Computed values

Formula; Space group; Case; Theory; Remark; Result
(010) Mn2Co3Al surface; Cmmm; 11.9 Å thin film; PBEsol+DMFT; -; "largest lasting moment of a d shell in the paramagnet 3.570 μB; largest instantaneous moment of a d shell 3.723 μB"
BaLaTe2; P4/mmm; -; r²SCAN+D4; -; density of states within about 0.4 eV of the Fermi level 0.546 states/eV per atom
MgPd4Zn2Ga; P4/mmm; -; MGGAC; -; density of states within about 0.4 eV of the Fermi level 0.304 states/eV per atom
GaAl3Sb4; I-42m; neutral Sb-on-Ga antisite, 32-atom cell, from the pure elements; DFT-LDA; doubtful: it includes the strain energy of another functional's geometry; formation energy 1.3 eV